Calculated properties

ordered Sn0.5Si0.5O2 [Cmmm] | PBE | V/N: 10.3 Å3/atom
WP [I41md], (110) slab, film 3.4 angstroms in thickness | PBEsol | avg. NN distance rNN: 2.383 Å | slab thickness d between the centres of the outermost atoms: 2.799 Å | minimum interatomic distance: 2.373 Å
ordered BiGa0.5Al0.5Sb2 [I-42m] | LDA | ΔHf: 0.16 eV per atom
Hf5CP4 [I4/m] | PBEsol | DOS within ~0.4 eV of EF: 0.350 states/eV per atom
Ge [P43212], (001) surface, 3.6 Å film, hydrogen-capped | HSE06 | electron affinity χ: 2.67 eV
PbCoNb [F-43m], (110) slab, film 10.6 angstroms in thickness | PBE (remark: doubtful: it includes the strain energy of another functional's geometry) | E_surf: 1.64 J m-2
Fe3Mn [P-6m2], (11-20) slab, film 6.1 angstroms in thickness | PW91 (remark: doubtful) | DOS within ~0.2 eV of EF: 2.040 states/eV per atom
TiO2 [Pnma], (001) slab, film 9.0 angstroms in thickness | AM05 | electron affinity χ: 3.77 eV; vs measured: TiO2 (rutile, P42/mnm): electron affinity = 4 eV (single crystal, vacuum-reduced n-type, derived using Au work function 4.9 eV, Au Schottky barrier height)
Al6YLa [P-6m2], neutral Al vacancy (site 1 of 2), 48-atom cell, chemical potentials of the pure elements | PBE (remark: doubtful: it includes the strain energy of another functional's geometry) | E_form: 1.56 eV
ordered LiTa0.5Nb0.5O3 [R-3], W replacing Nb, substituted fraction x = 1/4 | PBE | lattice parameter a: 5.211 Å | unit cell dimension c: 13.86 Å | mean distance between the dopant and its 6 nearest neighbours: 1.949 Å | relative change in volume per atom: 0.029 %
Cu6Sr2P5 [I4/mmm] | PBE | ΔHf: -0.47 eV per atom
ordered MgGeCSe0.5S0.5 [Fmm2] | r²SCAN (remark: doubtful) | mh* (harmonic average over directions): 0.823 m_e